First-principles data

Within RPBE//rev-vdW-DF2, HCOOH coadsorbed with acac on Mo(110) (acac preadsorbed at 2.3 nm⁻²) (1.75 nm² cell, acac: acetylacetonate) (remark: the same calculation in rev-vdW-DF2 missed its lab check on clean surfaces; the layer has a lower arrangement that the search missed) is found to have an adsorption energy (negative if bound) of 0.14 eV. the exchange reaction BHCl₂(g) + SiH₄(g) → BH₂Cl(g) + SiH₃Cl(g) was studied in transition-state theory with Eckart tunneling on PBE0-D3(BJ)//ωB97X-D3(BJ) (remark: not checked against measurements), where its log10 of the rate constant in cm³ molecule⁻¹ s⁻¹ (100 °C, high-pressure limit) equals -23.5, its log10 of the rate constant in cm³ molecule⁻¹ s⁻¹ (200 °C, high-pressure limit) equals -21.3, its log10 of the rate constant in cm³ molecule⁻¹ s⁻¹ (300 °C, high-pressure limit) equals -19.8 and its log10 of the rate constant in cm³ molecule⁻¹ s⁻¹ (400 °C, high-pressure limit) equals -18.8. Within rev-vdW-DF2, the band of the Si-O stretch of OH bonded to Si (mixed with the motion of the slab's own bonds; the lower in wavenumber of 2 such; 2 modes per cell) at the reacting site after the step O-H* + SiMe3(NC4H8) → O-SiMe2(NC4H8)* + CH4 on (101) surface of α-cristobalite SiO₂ with 4.9 Q³ silanols/nm² (cell area 1.6 nm²) (remark: such values missed their lab check in r2SCAN+rVV10; the product may have lower forms) is found to have a harmonic wavenumber (intensity-weighted mean) of 884 cm-1. Within DFT (r2SCAN), an unsupported (110) film with a thickness of 1.21 nm, made of Rh [Fm3̄m] (9 atomic layers thick, top surface covered by an ordered nitrogen overlayer at 9.8 atoms nm⁻², T = 300 K, current ∥ [11̄0], from atomic-sphere projections) (remark: magnetic here, unlike the bulk, perhaps spuriously; functionals differ widely on its moments) is found to have a share of the ballistic conductance (on the adsorbed N) of 1.0 %, a share of the ballistic conductance (layer 1 from the top) of 9.0 %, a share of the ballistic conductance (layer 2 from the top) of 8.7 %, a share of the ballistic conductance (layer 3 from the top) of 14.0 %, a share of the ballistic conductance (layer 4 from the top) of 12.0 % and a share of the ballistic conductance (layer 5 from the top) of 10.2 %. Within DFT (r2SCAN), an O atom (bonded to 3 In; 2.90 Å from the defect) at an O vacancy holding one H (charge +1; as H on metal; the missing O was bonded to 4 In; nearest metals In at 2.0 Å, In at 2.4 Å, In at 2.5 Å, In at 2.7 Å and Zn at 3.1 Å) in In-Zn-O in the amorphous phase (In:Zn at. ratio 5:1) (remark: not checked against measurements; a learned potential made the glass; without the cell's charged background, about 0.2 eV higher per unit of positive charge; with the core hole its sign may differ) is found to have an initial-state O 1s binding-energy shift (relative to its element's mean in the defect-free film) of 0.11 eV and an initial-state O 1s binding-energy shift (relative to the same atom without the defect) of 0.27 eV. An O atom (bonded to 1 In, 1 Ga and 2 Zn; 2.95 Å from the defect) at an O vacancy holding one H (charge +1; as H on metal; the missing O was bonded to 2 Ga and 1 Zn; nearest metals Ga at 1.7 Å, Zn at 2.1 Å, Ga at 2.8 Å, Zn at 2.9 Å and In at 3.4 Å) in amorphous In-Ga-Zn oxide (In:Ga:Zn = 2:1:2) was studied in DFT (r2SCAN) (remark: not checked against measurements; a learned potential made the glass; includes a lasting rearrangement of the glass; without the cell's charged background, about 0.2 eV higher per unit of positive charge; with the core hole its sign may differ), where its initial-state O 1s binding-energy shift (relative to its element's mean in the defect-free film) equals 0.57 eV and its initial-state O 1s binding-energy shift (relative to the same atom without the defect) equals 0.24 eV. Within PBE0-D3(BJ)/SMD//B3LYP-D4, the solution-phase reaction Si(CH₃)₃(NHSiH₃) + H₂O₂ → Si(CH₃)₃(OOH) + SiH₃(NH₂) (solvent: water) (in pure water, 1 M undissociated molecules, continuum solvation only) (remark: checked against only a few measurements) is found to have a Gibbs energy of reaction at 25 °C of -21.9 kJ/mol. the aluminum silicate model compound SiF₃-OAl(OH)₂(H₂O) undergoing Si–O rupture through acidic hydrolysis with H₃O⁺ in aqueous medium (microsolvated by 3 extra waters, 1 mol/L etchant, associative route) was studied in ωB97M-V/C-PCM//B3LYP-D4 (remark: this method missed its lab check; the metal has fewer neighbors than in many solids, so may react far more easily than its film; the metal may hold too few waters; forms with a further bridge, which can be much lower, were left out), where its Gibbs energy barrier at 25 °C (largest rise from the reactants or any minimum reached first) equals 46.5 kJ/mol and its log10 of the Eyring rate per bond in s⁻¹ (25 °C, 1 mol/L of etchant) equals 4.7. The Fe_Ga–Zn_Ga pair in Ga1 N1 (charge -1, spin 5/2, about Cs symmetry, nucleus: Ga with 4 N at 1.94 to 1.95 Å, 3.19 Å from the atom with the most spin, mean of 2 alike, the higher in isotropic coupling's size of 2 such) was studied in DD-PBE0 on HSE06 geometries, where its quadrupole coupling eQVzz/h of ⁶⁹Ga equals 1.53 MHz and its net spin on the atom (in its Voronoi cell) equals 0.009 electrons. low-density amorphous InGaZnO₄ (mass density 4.75 g/cm³) containing an O_i defect (site hosting a peroxide anion at net defect charge 0, cation–O distances 1.92 Å (Zn) and 2.20 Å (In) for one atom, 2.14 and 2.31 Å (both In) for the other) was studied in HSE06 (relaxed in HSE06) (remark: a learned potential made the glass; not checked against measurements, and a related check on crystals missed; one site in one model; includes a lasting rearrangement of the glass), where its effective correlation energy U equals -1.08 eV. Os on Ga's site in zinc-blende GaAs [F-43m] (net spin 1 μB at charge 0 and 2 μB at charge -1) was studied in hybrid DFT (HSE06) (remark: the spin is unsure), where its transition level above valence band (0/-1) equals 1.22 eV and its transition level below conduction band (0/-1) equals 0.13 eV. Within rev-vdW-DF2 on r²SCAN+rVV10 geometries, the reaction B-C + CH3OH → B-OCH3 + H-C of one molecule with one B-C bond in Si₂₈B₂₄N₅₄C₈H₁₀ model of amorphous SiBCN with 8 at.% hydrogen (one typical scissile bond (1.55 Å), attack at B bearing 2 N and 1 C, leaving-group C attached to 2 B and 2 Si at 99°, 111° and 118° to the scissile bond) (remark: not checked against measurements; the glass is a bond-switching model; this glass's gap and easiest reactions may be those of defects) is found to have an energy of the molecule beside the bond before it reacts (relative to the free gas and the empty glass) of -0.71 eV. Within RPBE//rev-vdW-DF2, BH₃* → BH₂* + H* on Ru(0001) precovered with 11.8 F/nm² (surface cell area 1.02 nm²) (remark: the barrier may be too high, as the path starts above the reactants' lowest state) is found to have a reverse activation barrier from the separately adsorbed products of 1.37 eV. A Sn atom (in C5H14NOSn; bonded to O, C and N, and to 2 O of the surface) of the adsorbed product of the step O-Sn(iPr)(NMe2)2* + H2O → O-Sn(iPr)(NMe2)(OH)* + HNMe2 (earlier: Sn(iPr)(NMe2)3 binds at O-H and loses NMe2 as HNMe2) on hydroxylated (0001) surface of wurtzite ZnO with 5.6 bridging OH groups per nm² (coverage 0.92 × 10¹⁴ cm⁻²) was studied in HSE06 ΔSCF on r²SCAN+rVV10 geometries (remark: its lab check passed, but had no case like this; the slab has an unscreened polarization field; the slab's own field lowers the top's lines by roughly 0.2 eV against the substrate's; its calibration, in a metal, may not carry over; the product may have lower forms), where its core-level Sn 3d5/2 binding energy (from the vacuum level of the adsorbate-free surface, calibrated to one measured line) equals 489.31 eV. Within HSE06 on r²SCAN geometries, one additional Ir atom in an amorphous borosilicate network with four B atoms per 15 Si atoms (cell average, taking the minimum-energy configuration from each cell) (remark: not checked against measurements; the glass is a bond-switching model) is found to have a transition level above valence band (+2/+1) of 1.94 eV, a transition level above valence band (+1/0) of 3.24 eV and a transition level above valence band (0/-1) of 5.17 eV. Within r²SCAN+rVV10, PDMAT on a bare Pt(111) slab (intact molecule, surface coverage 0.94 nm^-2) (remark: this method missed its lab check; partly dissociated, with a bond stretched by over 18%) is found to have an adsorption energy (negative if bound) of -2.24 eV. an Al vacancy near the interface of Al2O3 on Al0.25Ga0.75N(0001) (6.0 Å into the Al0.25Ga0.75N from interface 1, the Ga face, (0001), of Al0.25Ga0.75N against Al2O3, at a site bonded to 4 N) was studied in hybrid DFT (HSE06) (remark: one site in one model; this method missed its lab check), where its vertical level above valence band of Al0.25Ga0.75N (charge -1 to -2) equals 2.67 eV, its relaxation energy after the vertical transition (charge -1 to -2) equals 0.63 eV, its vertical level above valence band of Al0.25Ga0.75N (charge -2 to -1) equals 1.47 eV, its relaxation energy after the vertical transition (charge -2 to -1) equals 0.57 eV and its mass-weighted displacement ΔQ between the charge states (-1/-2) equals 1.8 amu^½ Å. Within transition-state theory with Eckart tunneling on r²SCAN-D4//ωB97X-D3(BJ), the gas-phase protolysis Cu(iPr-amd) + (CH3)3CNH2 → Cu((CH3)3CNH) + HiPr-amd (HiPr-amd: N,N'-diisopropylacetamidine, iPr-amd: N,N'-diisopropylacetamidinate) (remark: the same calculation in ωB97M-V missed its lab check on rates; in ωB97M-V at 300 °C it's limited by the products' separation, so only an upper bound; overstated, as the saddle lies below the reactants; the pair may be trapped as a complex) is found to have a log10 of the rate constant in cm³ molecule⁻¹ s⁻¹ (100 °C, high-pressure limit) of -16.9, a log10 of the rate constant in cm³ molecule⁻¹ s⁻¹ (200 °C, high-pressure limit) of -15.1, a log10 of the rate constant in cm³ molecule⁻¹ s⁻¹ (300 °C, high-pressure limit) of -13.9 and a log10 of the rate constant in cm³ molecule⁻¹ s⁻¹ (400 °C, high-pressure limit) of -13.1. antipolar o-Hf₀.₅Zr₀.₅O₂ (Pbca) with 6.25% Er cation substitution compensated by 1.56% vacancies on the O sublattice (epitaxially strained to the (001) plane of the polar phase at +2% biaxial strain, in its own lowest-energy orientation, single Hf₁₅Zr₁₅Er₂O₆₃ SQS) was studied in r²SCAN+rVV10, where its mean Bader charge of Er equals 2.20 e, its mean Bader charge of Hf equals 2.73 e, its mean Bader charge of Zr equals 2.69 e and its mean Bader charge of O equals -1.36 e. Within DFT (r2SCAN), an unsupported (100) film with a thickness of 1.07 nm, made of Al2 Sc1 [Fd3̄m] (atomic layers: 11, termination: Al on both faces) is found to have a relaxed interlayer spacing (layers 1 and 2 from the top) of 0.991 Å, a relaxed interlayer spacing (layers 2 and 3 from the top) of 0.899 Å and a relaxed interlayer spacing (layers 3 and 4 from the top) of 0.932 Å. Within DFT (r2SCAN), an O vacancy with added F near the SiO₂/Si(001) interface (model 3) (distance from interface 1 into the amorphous SiO₂: 0.4 Å) (remark: one site in one model; not checked against measurements) is found to have a binding energy (positive if bound) relative to interstitial F 5.2 Å into the amorphous SiO2 (Fermi level at the VBM of Si) of 1.89 eV. Within r²SCAN with semicore states, a Ga atom (bonded to 4 O at 1.82 to 1.89 Å) (the lower in coupling of 2 such) in amorphous In-Ga-Zn oxide (In:Ga:Zn = 2:1:3) (defect-free, quenched sample 3) (remark: such values missed their lab check; a learned potential made the glass) is found to have a quadrupole coupling C_Q of ⁷¹Ga of -24.0 MHz. Within transition-state theory on RPBE//r²SCAN+rVV10, the reaction SiH2Br2(g) → SiH2Br* + Br* (dissociative adsorption) at two bonded surface atoms (bare Ge and bare Ge) on otherwise hydrogen-terminated Ge(110) surface (1.36 nm² surface cell) (remark: r2SCAN+rVV10 missed its lab check on barriers) is found to have a log10 of the rate of crossing the barrier in s⁻¹ (from the gas at 1 Torr, per free site, 300 °C) of -5.8, a log10 of the rate of crossing the barrier in s⁻¹ (from the gas at 1 Torr, per free site, 400 °C) of -4.8 and a log10 of the rate of crossing the barrier in s⁻¹ (from the gas at 1 Torr, per free site, 500 °C) of -4.1. Within binary-encounter-Bethe (BEB) theory on G0W0 levels//ωB97X-D3(BJ), gaseous MoCpCl (name: chloro(cyclopentadienyl)molybdenum) (remark: not checked against measurements) is found to have an electron-impact ionization rate coefficient (Maxwellian electrons, kT = 2 eV) of 1.6e-15 m³/s, an electron-impact ionization rate coefficient (Maxwellian electrons, kT = 3 eV) of 8.8e-15 m³/s, an electron-impact ionization rate coefficient (Maxwellian electrons, kT = 5 eV) of 4.3e-14 m³/s and an electron-impact ionization rate coefficient (Maxwellian electrons, kT = 10 eV) of 1.8e-13 m³/s. Within r²SCAN+rVV10, an O atom (in OH; bonded to H, and to C of the surface) of reacted atomic O (turned into OH (with H from the slab, on C)) on diamond(111), with one H on each top C atom (coverage 1.14 per nm²) (remark: other products may be lower) is found to have a bond length O-H of 0.96 Å, a bond length O-C (to the surface) of 1.44 Å and a height above the adsorbate-free surface's top heavy atom of 1.5 Å. Within ωB97M-V/SMD//B3LYP-D4, aqueous Si–N bond cleavage in Si(NH₂)₂F-NHSiH₃ (Si3N4 cluster model) by H2O with the assistance of H₃PO₄ (microsolvated by 3 extra waters, 1 mol/L etchant, associative route) (remark: this method missed its lab check; the change with temperature is unreliable; probably overstates the barrier, as another protonated group would leave first; another of the molecules may react from a side branch more easily; ωB97M-V's Si-N barriers are far below those from measured etch rates) is found to have a Gibbs energy barrier at 80 °C (largest rise from the reactants or any minimum reached first) of 58.3 kJ/mol, a log10 of the Eyring rate per bond in s⁻¹ (80 °C, 1 mol/L of etchant) of 4.2, a Gibbs energy barrier at 160 °C (largest rise from the reactants or any minimum reached first) of 58.7 kJ/mol and a log10 of the Eyring rate per bond in s⁻¹ (160 °C, 1 mol/L of etchant) of 5.9. Within PBEsol on HSE06 geometries, Y on Al's site next to interstitial H in wurtzite AlN [P63mc] (charge 0, spin 1/2, about Cs symmetry, nucleus: Al with 4 N at 1.85 to 1.93 Å and 1 H at 2.00 Å, 2.0 Å from the atom with the most spin, mean of 2 alike) (remark: this charge is never the stable one; the isotropic part lacks core polarization) is found to have an isotropic ²⁷Al hyperfine coupling a of 0.39 MHz and an axial ²⁷Al hyperfine coupling b (A∥ = a + 2b) of 1.03 MHz. The removal of one surface atom as SiH4(g) on 4H polytype SiC(112̄0), adsorbed H coverage 11.2 nm⁻² on the initially clean surface (1.07 nm² surface cell) was studied in rev-vdW-DF2//r²SCAN+rVV10 (remark: not checked against measurements; an upper bound), where its removal energy (at the easiest site found, with any ligands taken from the surface) equals 7.23 eV. Within PBEsol ΔSCF on r²SCAN+rVV10 geometries, an F atom (in F5W; bonded to W, and to Al of the surface; F-W 2.00 Å, F-surface Al 1.99 Å) of reacted WF6 (split into F5W (on Al and O) and F (on Al)) on bare amorphous Al2O3 (coverage 0.90 per nm²) (remark: not checked against measurements; one small patch, and a learned potential made the glass; other products may be lower; less sure, as electrons probably drifted into a level that the hole pulls down) is found to have a core-level F 1s binding-energy shift (relative to F bonded to W in gaseous WF6) of -1.80 eV. An O atom (bonded to 1 In, 1 Ga and 1 Zn; 3.41 Å from the defect) at an O vacancy holding two H (charge +2; as one H on metal and a hydroxyl; the missing O was bonded to 2 Ga and 2 Zn; nearest metals Zn at 1.5 Å, Ga at 1.9 Å, Zn at 2.2 Å, Ga at 2.3 Å and Ga at 3.3 Å) in amorphous indium gallium zinc oxide with an atomic ratio of In:Ga:Zn = 1:3:2 was studied in DFT (r2SCAN) (remark: not checked against measurements; a learned potential made the glass; without the cell's charged background, about 0.2 eV higher per unit of positive charge; with the core hole its sign may differ), where its initial-state O 1s binding-energy shift (relative to its element's mean in the defect-free film) equals 0.12 eV and its initial-state O 1s binding-energy shift (relative to the same atom without the defect) equals 0.19 eV. The reaction Si-H* + PCl3 → Si-PCl2* + HCl (ligand exchange on a hydrogen-ended surface) on H/Si(100)-(2×1) with one H at each end of every dimer (1.18 nm² supercell) was studied in transition-state theory on HSE06-D3(BJ)//r²SCAN+rVV10 (remark: not checked against measurements; a lower path may exist), where its log10 of the rate of crossing the barrier in s⁻¹ (from the gas at 1 Torr, per free site, 100 °C) equals -19.0, its log10 of the rate of crossing the barrier in s⁻¹ (from the gas at 1 Torr, per free site, 200 °C) equals -14.6, its log10 of the rate of crossing the barrier in s⁻¹ (from the gas at 1 Torr, per free site, 300 °C) equals -11.7, its log10 of the rate of crossing the barrier in s⁻¹ (from the gas at 1 Torr, per free site, 400 °C) equals -9.6, its log10 of the rate constant of crossing the barrier in s⁻¹ (from the adsorbed state, 100 °C) equals -13.0 and its log10 of the rate constant of crossing the barrier in s⁻¹ (from the adsorbed state, 200 °C) equals -7.5. Within RPBE on r²SCAN geometries, Rh dissolved in Ir1 Si1 [Pnma] (element-rich limits at μ_i = μ_i(pure element) or where a vacancy formation energy reaches zero, other compounds neglected) (remark: not checked against measurements) is found to have an equilibrium activation energy of diffusion as an interstitial, from its most stable site (Ir-rich) of 3.46 eV and an equilibrium activation energy of diffusion as an interstitial, from its most stable site (Si-rich) of 4.79 eV.